MgHfAu4 [C2/m], (1 1 -2) facet | r2SCAN meta-GGA | workfunction: 4.57 eV
CeNiPb [F-43m] | r2SCAN meta-GGA (remark: another defect is cheaper) | formation energy of the most stable exchange antisite pair: 2.96 eV
ZnIn2GeN4 [I-42m] | r2SCAN meta-GGA | Wulff shape elongation: 1 | Wulff shape flatness: 1 | percentage of total facet area from the dominant form in the equilibrium morphology: 63 % | weighted surface energy of the Wulff shape: 1.68 J/m^2 | energy of formation of a 5 nm nanocrystal: 0.013 eV atom⁻¹ | Wulff shape sphericity Ψ: 0.91
In8(AsBrF5)(AsF6)7 [P1] | r2SCAN meta-GGA | density: 4.11 g cm⁻³ | signed distance to the hull of all other phases (positive above): 295 meV/atom | cohesive energy: 3.50 eV atom⁻¹
AgMgGaSe3 [I-42d] | HSE06 hybrid DFT | calculated E_g: 2.01 eV
rock salt SnAs | r²SCAN+rVV10 | elastic shear modulus: 44 GPa | E-modulus: 111 GPa
PbSnTe2 [P4/mmm] | r2SCAN meta-GGA | density: 7.16 g cm⁻³ | signed distance to the hull of all other phases (positive above): 9 meV/atom | cohesive energy: 3.03 eV atom⁻¹
Ruddlesden–Popper Sr3Ti2O7 [I4/mmm], (001) surface | r2SCAN meta-GGA | surface energy per unit area: 0.73 J/m^2
MgB2C2 [Ibam] | r2SCAN meta-GGA | magnetic moment: 0.00 μ_B/atom
Ba4HfTi3O12 [I4mm] | HSE06 hybrid DFT | calculated E_g: 3.61 eV
Ag2HgSnSeS3 [P1] | HSE06 hybrid DFT | magnetic moment: 0.00 μ_B/atom
MoCr4 [I4/m] | r2SCAN meta-GGA | cell volume per atom: 13.5 Å³/atom